First-principles data

r²SCAN+rVV10 on rescaled r²SCAN geometries predicts that nitrogen trapped by the niobium vacancy in tetragonal NbAl₃ in I4/mmm, tetragonal (nitrogen with 5 Al in its first coordination shell) (remark: not checked against measurements) has a binding energy of interstitial N to the vacancy (positive if they attract, without zero-point energy) of 1.35 eV and a binding energy of interstitial N to the vacancy (positive if they attract, with zero-point energy from r2SCAN) of 1.36 eV.
ωB97M-V//r²SCAN+rVV10 gives the reaction O-H* + TiCl4 → O-TiCl3* + HCl (first ligand exchange) on hydroxylated Y₂O₃ (bixbyite) (111), 3.1 bridging OH/nm^2 (A = 1.94 nm² per surface cell) (remark: r2SCAN+rVV10 missed its lab check on barriers; a lower path may exist; other bonds change too) an overall barrier (largest rise from any state to a later one, desorption included) of 1.11 eV.
DFT-HSE06 predicts that polar orthorhombic ZrO₂ (space group Pca2_1) with 6.25% of the cations replaced by Y and 6.25% by V (at zero stress, single quasirandom Zr₂₈Y₂V₂O₆₄ supercell without domain walls, tensor axes: 1 long axis, 3 along P (P = 0 in fluorite)) (remark: not checked against measurements; the polar phase is strongly distorted; uncertain, as one strain is very soft; functionals disagree widely) has a piezoelectric constant d33 of 3.4 pm/V.
RPBE on r²SCAN geometries predicts that Sn diffusion by exchange with a vacancy in cubic HfN in Fm-3m, cubic (replacing nitrogen, with a nitrogen-site vacancy as its partner) (remark: not checked against measurements; activation energies built on it missed their lab check) has a migration barrier (in all three dimensions) of 2.79 eV and a top of the highest hop in which the guest moves (above the lowest guest-vacancy pair) of 2.59 eV.